Computed values

Q: What does r2SCAN meta-GGA give for Pd9WMg2 (P4/mmm)?
A: The cell volume per atom is 15.1 A^3/atom.

Q: What does r2SCAN meta-GGA give for Ga8O5(BO4)(BO3)3 (Cm)?
A: The cell volume per atom is 11.3 A^3/atom.

Q: What does r2SCAN meta-GGA give for SnRh5Zr2 (Pbam)?
A: The Zr 4d orbital occupancy per atom is 2.8, the occupied Zr 4d band centre relative to E_F is -3.08 eV, the Rh 4d orbital occupancy per atom is 8.4, the occupied Rh 4d band centre relative to E_F is -2.61 eV, the Sn 5s orbital occupancy per atom is 1.2 and the occupied Sn 5s band centre relative to E_F is -8.67 eV.

Task: estimate the r2SCAN meta-GGA result for SnPdRh2 (I4/mmm).
Answer: nearest-neighbour Rh–Pd distance 2.75 Å and nearest-neighbour Rh–Sn distance 2.75 Å